Calculated properties

Q: What does r2SCAN+rVV10//rev-vdW-DF2 give for the elementary step RuCl(CO)₃* + * → RuCl(CO)₂* + CO* on Ru(0001) (remark: this method puts whole depositions too far uphill)?
A: The reaction energy with each species adsorbed separately is 0.27 eV.

Task: estimate the optB88-vdW//rev-vdW-DF2 result for the elementary step CH₃C(CH₃)O* + * → CH₃C(CH₂)O* + H* on Mo(110) (remark: not checked against measurements).
Answer: reaction energy with each species adsorbed separately -0.57 eV